Calculated properties

La2Mn6CrRh7O24 in R-3, rhombohedral; HSE; formation energy -1.8 eV atom⁻¹